First-principles data

Calculations on one impact of a neutral 5 eV H atom on clean TiN(100) surface (incident along the normal, on a line that passes 1.08 Å from N at the top and 1.12 Å from Ti 0.2 Å below the top, slab at 0 K) with r2SCAN molecular dynamics (remark: the total energy wasn't well conserved; one trajectory, not a mean; leaves out the loss to the electrons, which may be larger) yield an energy of the most energetic Ti recoil in the target of 0.46 eV and an energy of the most energetic N recoil in the target of 0.45 eV.